LDA run on NaCuS (P-6m2) finished: elastic constant C33 = 62.48 GPa, elastic constant C44 = 14.20 GPa, Poisson's ratio (Hill average) = 0.296, longitudinal speed of sound in a polycrystal = 5.023 km/s, transverse speed of sound in a polycrystal = 2.703 km/s, elastic Debye temperature = 349.3 K
PBEsol run on As2 Ca1 Mg1 Rb2 (P-4m2, tetragonal) finished: elastic constant C33 = 37.48 GPa, elastic constant C44 = 9.79 GPa, Poisson's ratio (Hill average) = 0.255, longitudinal speed of sound in a polycrystal = 3.585 km/s, transverse speed of sound in a polycrystal = 2.054 km/s, elastic Debye temperature = 216.5 K
rVV10 run on Ba2 Br6 Ca1 (R-3m, rhombohedral) finished: elastic constant C33 = 14.73 GPa, elastic constant C44 = 8.86 GPa, Poisson's ratio (Hill average) = 0.335
HSE06 run on Ba1 Cs1 N3 O6 (R3, rhombohedral) finished: elastic constant C33 = 18.32 GPa, elastic constant C44 = 6.52 GPa, Poisson's ratio (Hill average) = 0.359, longitudinal speed of sound in a polycrystal = 2.545 km/s, transverse speed of sound in a polycrystal = 1.194 km/s, elastic Debye temperature = 147.6 K